Computed values

Crystal, Space group, Theory, Modulus of rigidity [GPa], Tensile modulus [GPa], Poisson's ratio σ, ρ_calc [g cm⁻³], Bulk modulus under hydrostatic loading [GPa], Universal anisotropy factor AU
Sr2AgAu3, Cm, r2SCAN meta-GGA, 20.9, 55.9, 0.34, 9.75, 53.8, 0.49